We ran LDA against the same mixture relaxed again on Hf2AlN MAX phase (compare: mixture) and found that its LDA energy relative to the mixture of competing phases is 4 meV per atom.

When Hf2NiSb2 (space group I-42d) is calculated with r²SCAN+rVV10, the average volume per atom is 20.8 A^3/atom.

We ran r²SCAN on Nb7C6 (space group R-3m) and found that its B0 is 285 GPa.

When the (001) surface of Pd2AuAl (space group P4/mmm) (another cut) is calculated with r²SCAN, the surface energy γ is 1.40 J m⁻².

When the (100) α-Li2Te2O5 surface is calculated with r²SCAN, the IP is 5.94 eV.

When Re2BC (space group P-3m1) is calculated with r²SCAN, the ρ_calc is 16.10 g/cc, the E_hull (compound itself excluded from the hull) is 37 meV per atom, the cohesive energy of the solid is 7.41 eV atom⁻¹ and the DOS(EF) is 0.25 per eV per atom.

When NaSc4N3 (space group R-3m) is calculated with r²SCAN (remark: the magnetic order is undecided), the magnetic moment per atom is 0.00 Bohr magnetons per atom.

We ran r²SCAN+rVV10 on Ag2ZnSnTe3S (space group Cm) and found that its ρ_calc is 5.82 g/cc, its E_hull (compound itself excluded from the hull) is 100 meV per atom, its cohesive energy of the solid is 3.02 eV atom⁻¹ and its DOS(EF) is 0.01 per eV per atom.

We ran r²SCAN on LiCdTeBr (space group Pmn21) and found that its formation energy is -1.07 eV atom⁻¹.

When NaDyCu6O8 (space group Pm-3) is calculated with r²SCAN+U, the lowest zone-center optical phonon frequency is 143 cm⁻¹.

When CsAg2VSe3S (space group Ama2) is calculated with r²SCAN, the ρ_calc is 4.63 g/cc, the E_hull (compound itself excluded from the hull) is -3 meV per atom and the cohesive energy of the solid is 3.48 eV atom⁻¹.

We ran r²SCAN on Ca5In2Pb13 (space group P4/m) and found that its ρ_calc is 8.88 g/cc, its E_hull (compound itself excluded from the hull) is 11 meV per atom, its cohesive energy of the solid is 2.99 eV atom⁻¹ and its DOS(EF) is 0.41 per eV per atom.

When a neutral Cd vacancy in AgCd4InTe2Se4 (space group C2) (Cd-rich) is calculated with r²SCAN+rVV10, the E_f is 2.54 eV.

When the (0001) 1T-TiTe2 surface is calculated with r²SCAN+rVV10, the surface energy γ is 0.19 J m⁻².

We ran r²SCAN on the (1-11) Cs24Sn7As2Te23 surface (space group P1) and found that its surface energy γ is 0.19 J m⁻².

When Ba4Cu3O7 (space group I-43m) is calculated with r²SCAN+U, the formation energy is -1.97 eV atom⁻¹.

When the (130) Zr8ZnAl5 surface (space group Cmmm) is calculated with r²SCAN, the surface energy γ is 1.95 J m⁻².

We ran HSE06 on NaMgPO4 (space group Pnma) and found that its calculated energy gap is 7.11 eV.

We ran r²SCAN+rVV10 on the (110) HgCd2SeS2 surface (space group Cmc21) and found that its surface energy γ is 0.40 J m⁻².

We ran HSE06 on KLa2GaSe5 (space group I4/mcm) and found that its average volume per atom is 27.8 A^3/atom.

When Na2B5C2N3 (space group C2221) is calculated with r²SCAN, the E_hull (compound itself excluded from the hull) is 21 meV per atom and the cohesive energy of the solid is 6.00 eV atom⁻¹.

When Cu2ThTi2O7 (space group C2/m) is calculated with DD-r²SCANH with spin-orbit coupling, the Eg^dir − Eg (DD-r2SCANH) is 0.00 eV.

We ran r²SCAN on NiCu4Ge (space group P21/m) and found that its ρ_calc is 9.12 g/cc, its E_hull (compound itself excluded from the hull) is 43 meV per atom, its cohesive energy of the solid is 4.06 eV atom⁻¹ and its DOS(EF) is 0.31 per eV per atom.

When LiLaO2 (space group P21/c) is calculated with r²SCAN, the magnetic moment per atom is 0.00 Bohr magnetons per atom.

We ran HSE06 on Y13HfGe7Se7 (space group R3) and found that its average volume per atom is 24.6 A^3/atom.

When CsLa4AlTiTa4O20 (space group P-1) is calculated with r²SCAN, the magnetic moment per atom is 0.00 Bohr magnetons per atom.

When Tm3B5O12 (space group Pmna) is calculated with r²SCAN, the average volume per atom is 9.0 A^3/atom.

We ran r²SCAN on Y3ZnPO3F2 (space group R-3m) and found that its ρ_calc is 5.17 g/cc, its E_hull (compound itself excluded from the hull) is 2 meV per atom and its cohesive energy of the solid is 6.11 eV atom⁻¹.

When the (01-12) YAuO2 surface (space group R-3m) is calculated with r²SCAN, the surface energy γ is 0.75 J m⁻².

When the (210) surface of BeGa2GeN4 (space group Pmn21) is calculated with r²SCAN, the surface energy γ is 1.90 J m⁻².

When the (102) CuPN2 surface (space group I-42d) is calculated with r²SCAN, the work function Φ is 5.51 eV.

When Mg(NO3)2 (space group Pa-3) is calculated with PBEsol, the formation energy is -1.01 eV atom⁻¹. In the lab, it shows a formation enthalpy of -188.72 kcal/mol (298 K).